First-principles data

ωB97M-V//ωB97X-D3(BJ) run on gas-phase fragmentation [Ta(OH)4]⁺ → [Ta(OH)3]⁺ + OH (remark: not checked against measurements) finished: dissociation energy at 0 K = 5.52 eV
HSE run on O_i in a-In-Ga-Zn-O (In:Ga:Zn = 1:2:1), site that forms a peroxide in charge state 0, with one O bonded to Ga at 1.91 and 2.11 Å and the other to Ga at 1.95 Å and Zn at 2.03 Å (remark: a learned potential made the glass; not checked against measurements, and a related check on crystals missed; the RPA puts such levels lower in energy; one site in one model; includes a lasting rearrangement of the glass) finished: transition level below conduction band (0/-2) = 0.91 eV
ωB97M-V//ωB97X-D3(BJ) run on gaseous GaMe3(NCMe), name: (acetonitrile)trimethylgallium (remark: not checked against measurements) finished: vertical ionization energy = 8.59 eV, adiabatic ionization energy = 7.55 eV, adiabatic electron affinity = 0.14 eV, anion vertical detachment energy = 1.74 eV
ωB97M-V//ωB97X-D3(BJ) run on gaseous WF2(OH), name: difluoro(hydroxo)tungsten (remark: a ground state's spin is unsure; spin-contaminated) finished: change in the cation's energy on relaxing from the neutral's geometry = -0.86 eV
HSE06 on r2SCAN geometries run on amorphous In-Ga-Zn-O (In:Ga:Zn = 1:1:4), O atom (neighbours Ga at 1.82 Å (which has 4 O), Zn at 1.92 Å (4 O), In at 2.15 Å (4 O); 2.68 Å from the defect) at an O vacancy (charge +2; the missing O was bonded to 2 Ga and 1 Zn; nearest metals Zn at 2.6 Å, Ga at 3.0 Å, Zn at 3.1 Å, Ga at 3.1 Å and In at 3.1 Å) (remark: such values missed their lab check; a learned potential made the glass; includes a lasting rearrangement of the glass) finished: quadrupole coupling C_Q of ¹⁷O = 4.82 MHz, field-gradient asymmetry η = 0.29
r²SCAN run on In2O3 (amorphous), O atom (bonded to 4 In at 2.10 to 2.42 Å), undefected host, quenched structure no. 4 (remark: such values missed their lab check; a learned potential made the glass) finished: quadrupole coupling C_Q of ¹⁷O = 3.89 MHz, field-gradient asymmetry η = 0.19
HSE run on wurtzite zinc monoxide, Va_O–Cu_Zn complex, lowest-energy structure taken separately for each charge (remark: not checked against measurements) finished: relaxation volume (charge -1, Fermi level at the valence band top) = -10.6 Å³, relaxation volume (charge -1, Fermi level at the conduction band bottom) = -13.1 Å³, slope of the formation energy with tensile biaxial strain in the (001) plane (charge -1, Fermi level at the valence band top) = 131 meV/%, slope of the formation energy with tensile strain under uniaxial stress along [100] (charge -1, Fermi level at the valence band top, minimum over orientations) = 27 meV/%, slope of the formation energy with tensile strain under uniaxial stress along [100] (charge -1, Fermi level at the valence band top, maximum over orientations) = 41 meV/%
transition-state theory on HSE06-D3(BJ)//r2SCAN+rVV10 run on Ge(100)-(2×1), with one H on each dimer atom, reaction Ge-H* + SiH3Cl → Ge-Cl* + SiH4, 1.28 nm² cell, gas at 10 Pa (remark: not checked against measurements) finished: log10 of the rate constant of desorption of the gaseous product in s⁻¹ (250 °C) = 12.7
r2SCAN+rVV10 run on hydroxylated monoclinic HfO2(001), with 7.6 bridging OH per nm², reaction O-H* + InMe3 → O-InMe2* + CH4 (first ligand exchange), slab area 1.06 nm² per cell finished: H-C distance at the transition state (a bond that the reaction forms) = 1.47 Å, In-O distance at the transition state (a bond that the reaction forms) = 2.23 Å, O-H distance at the transition state (a bond that the reaction breaks) = 1.19 Å, In-C distance at the transition state (a bond that the reaction breaks) = 2.40 Å, lower bound on the transition state's imaginary frequency = 961 cm-1
r²SCAN run on Al (Fm-3m), Mn on Al's site at the coherent twin boundary on (111) finished: distance from Mn to its nearest atom (on the site nearest the fault plane) = 2.785 Å, distance from Mn to its nearest atom (far from the fault) = 2.779 Å, relaxation volume (far from the fault) = -3.9 Å³
r2SCAN+rVV10 with HSE06 band edges run on zinc-blende indium monoarsenide (F-43m, cubic), N_i, under the most favourable growth conditions for the dopant, Δμ_N = -1.03 eV relative to the elemental phase (remark: a lower state may be missing; not checked against measurements) finished: formation energy with Fermi level at valence band top (charge +1) = 3.70 eV, formation energy with Fermi level at valence band top (charge 0) = 3.99 eV, formation energy with Fermi level at valence band top (charge -1) = 5.01 eV, formation energy with Fermi level in mid gap = 3.91 eV
LAK on r2SCAN geometries run on a-InGaZnO4 model prepared by cooling at 270 K/ps, In atom (bonded to 6 O; 3.07 Å from the defect) at an O vacancy holding two H (charge +2; as one H on metal and a hydroxyl; the missing O was bonded to 2 In and 2 Ga; nearest metals Ga at 1.8 Å, In at 2.0 Å, Ga at 2.4 Å, In at 2.6 Å and In at 3.7 Å) (remark: such values missed their lab check, which had only other elements; a learned potential made the glass) finished: quadrupole coupling C_Q of ¹¹⁵In = 236 MHz